Calculated properties

BaYAgSe3 [Cmcm], Y vacancy by r2SCAN+rVV10 with HSE06 band edges (remark: further charges may be stable) → unpaired electrons (charge +1) 0.00, unpaired electrons (charge -1) 0.00, unpaired electrons (charge -2) 1, unpaired electrons (charge -3) 0.00
Ba2MgSi2O7 [C2/c], Al on Si's site by r2SCAN with HSE06 band edges (remark: further charges may be stable) → unpaired electrons (charge 0) 1, unpaired electrons (charge -1) 0.00
GaInO3 [R-3], O vacancy (VO) by r2SCAN with HSE06 band edges → unpaired electrons (charge +2) 0.00, unpaired electrons (charge +1) 1, unpaired electrons (charge 0) 0.00
monoclinic ZrO2 [P21/c], Ni on Zr's site by r2SCAN with HSE06 band edges → unpaired electrons (charge +2) 0.00, unpaired electrons (charge 0) 0.00, unpaired electrons (charge -1) 1, unpaired electrons (charge -2) 2, unpaired electrons (charge -4) 0.00
GeLi2O3 [Cmc21], Cr replacing Li (CrLi) by r2SCAN with HSE06 band edges (remark: further charges may be stable) → unpaired electrons (charge +3) 2, unpaired electrons (charge +2) 3, unpaired electrons (charge +1) 4, unpaired electrons (charge -1) 4
LaO6Y3 [C2], Cl replacing O (ClO), 4c site (0.16, 0.41, 0.02) by r2SCAN with HSE06 band edges (remark: further charges may be stable) → unpaired electrons (charge +1) 0.00, unpaired electrons (charge 0) 1
MgO6PdPt2 [Cmmm], Fe replacing Mg (FeMg) by r2SCAN with HSE06 band edges → unpaired electrons (charge +1) 5, unpaired electrons (charge 0) 4
KAu(IO3)4 [C2], O vacancy, site 4c at 0.03 0.43 0.2 by r2SCAN with HSE06 band edges (remark: further charges may be stable) → unpaired electrons (charge +2) 0.00, unpaired electrons (charge +1) 1, unpaired electrons (charge 0) 0.00